First-principles data

| Formula | Symmetry | System | Functional | Volume [A^3/atom] |
|---|---|---|---|---|
| Ba2RuMgN | P4/mmm | - | HSE06 | 26 |
| CdSnAs2 (cadmium tin arsenide) | Ama2 | - | PBEsol | 28 |
| Ag3 Ba2 Sn3 Sr1 Y3 | Imm2 | -2% biaxial strain in the (100) plane | SevenNet-l3i5 (machine-learned potential) | 29 |
| Mo4 Nb3 Ta2 | P-3m1 | - | HSE06 | 17 |